First-principles data

At the DFT-PBE level, fluorite EuF2 shows a net magnetic moment of 2.33 μB per atom. According to DFT-PBEsol, the (110) facet of cubic MnCoSn2 in Fm-3m, cubic (4.4 Å slab) (remark: not the ground state) has a net magnetic moment of 1.07 μB per atom. According to PBE+D3(BJ), a sheet of Sn3S2Se4 in Cm (2 layers) has a cleavage energy of 0.36 J/m². At the DFT-PBEsol level, In2SeS in Pmn21 (remark: doubtful) shows a static dielectric constant of 21.6. At the DFT-PBEsol level, the neutral Si vacancy (V_Si) in FeB-type HfSi (simulation box of 32 atoms) shows a density of states within about 0.4 eV of the Fermi level of 0.404 states/eV per atom. At the DFT-PBE level, the (100) surface of IrSbS in Pmn21 (5.8 Å film) shows a surface energy of 1.35 J/m². According to RPBE, the (010) surface of marcasite FeTe2 in Pnnm (9.4 Å film) (remark: doubtful) has a work function of 4.62 eV. At the PBE+D3(BJ) level, a two-dimensional structure of 4H-SnS2 (4-layer slab) (remark: doubtful) shows an electron affinity of 5.33 eV. Measurements on SnS2 (P-3m1) find an electron affinity of 4.16 eV (single crystal, 300 K, slight surface contamination, possible band bending, XPS and IPES).